alpha-Al<sub>2</sub>O<sub>3</sub>, O monovacancy adjacent to Al-site Ca, charge 0, spin 1/2, about C1 symmetry, nucleus: Al with 5 O at 1.76 to 1.98 Å, 3.79 Å from the atom with the most spin by r²SCAN on HSE06 geometries (remark: the isotropic part lacks core polarization) => isotropic ²⁷Al HFCC 31.4 MHz, ²⁷Al dipolar hyperfine coupling b (A<sub>∥</sub> = a<sub>iso</sub> + 2b) 5.01 MHz
w-AlN, Al-site Sc adjacent to Al-site Li, charge +1, spin 3/2, about Cs symmetry, nucleus: Al with 4 N at 1.87 to 1.89 Å, 5.1 Å from the atom with the most spin, mean of 2 alike by PBEsol on HSE06 geometries (remark: the isotropic part lacks core polarization) => isotropic ²⁷Al HFCC -7.48 MHz, ²⁷Al dipolar hyperfine coupling b (A<sub>∥</sub> = a<sub>iso</sub> + 2b) 0.35 MHz